{"formula": "SrLu2S2H4", "sg": "#139", "case": "uniaxial strain ε = -0.5% along [100]", "xc": "LDA", "cell volume per atom [Å³/atom]": 13.7}
{"formula": "TiGaSi", "sg": "#63", "case": "uniaxial strain ε = +0.8% along [010]", "xc": "CHGNet 0.3.0 (machine-learned potential)", "E_strain [meV/atom]": 0.212, "uniaxial tensile stress (negative in compression) [GPa]": 0.426}
{"formula": "CsLi2TeBr", "sg": "#107", "xc": "PBEsol", "reciprocal of the direction-averaged inverse hole effective mass [m₀]": 1.051, "Hill-averaged shear modulus GH [GPa]": 8.44, "Young's modulus (Voigt–Reuss–Hill average) [GPa]": 21.19, "elastic stiffness constant C11 [GPa]": 33.91, "elastic stiffness constant C12 [GPa]": 4.36}
{"formula": "MgAgInSn", "sg": "#156", "xc": "r²SCAN", "density ρ [g cm⁻³]": 6.202, "mean NN distance [Å]": 2.771, "cell length a [Å]": 4.546, "unit cell dimension c [Å]": 5.471, "⟨d⟩ from the Ag site to its 8 NNs [Å]": 2.810}
{"formula": "BaMg2Sb2O8", "sg": "#148", "xc": "r²SCAN+D3(BJ)-ATM", "cell volume per atom [Å³/atom]": 14.0}
{"formula": "Cd3HgTe4", "sg": "#160", "case": "pressurized to 2 GPa", "xc": "PET-MAD-S 1.6 (machine-learned potential)", "cell volume per atom [Å³/atom]": 33.7}
{"formula": "Ba4Pt2ZnCuSb4", "sg": "#44", "case": "uniaxial strain ε = -1% along [001]", "xc": "PBEsol", "cell volume per atom [Å³/atom]": 28.8}
{"formula": "TiHfNbC3", "sg": "Imm2", "xc": "r²SCAN", "enthalpy of formation [eV per atom]": -0.96}
{"formula": "NaAu2PSe4", "sg": "I222", "case": "at 1.5 GPa", "xc": "GW (G0W0@r²SCAN)", "computed band gap Eg [eV]": 2.01}
{"formula": "PbSnTe2", "sg": "#160", "case": "uniaxial strain ε = +1.2% along [1-100]", "xc": "r²SCAN", "cell volume per atom [Å³/atom]": 35.5}
{"formula": "Hf5Ni", "sg": "#123", "xc": "LDA", "remark": "doubtful: it includes the strain energy of another functional's geometry", "enthalpy of formation [eV per atom]": -0.11}
{"formula": "CaMgRh2C2", "sg": "#69", "xc": "r²SCAN", "enthalpy of formation [eV per atom]": 0.03}